Simulation summary

PBE+SOC run on Pd [Fm-3m], at 1.5 GPa finished: calculated bandgap = 0.0 eV [experimental value: Pd (Fm-3m) at ambient pressure: band gap = 0 eV (a metal, no gap)]
DFT-PBEsol run on spinel MnRh2O4, biaxially strained by -1.2% in the (001) plane finished: calculated bandgap = 0.5 eV
PBEsol+D3(BJ) run on orthorhombic zinc tin nitride [No. 33] finished: calculated bandgap = 0.2 eV
SCAN run on ordered InTe0.5Se0.5 [No. 160] finished: calculated bandgap = 0.3 eV
HSE06@PBE run on cubic perovskite caesium cadmium fluoride [No. 221], +3% equibiaxial strain in (111), other strain components zero finished: calculated bandgap = 5.1 eV
DFT-PBE run on SnSi2CGe2 [Cm] finished: calculated bandgap = 0.0 eV
GW (G₀W₀@LDA) run on B3 beryllium monosulfide finished: calculated bandgap = 4.7 eV [experimental value: band gap = 5.5 eV]
DFT-r2SCAN run on ordered Mg2Ge0.5Si0.5O4 [No. 12] finished: calculated bandgap = 3.8 eV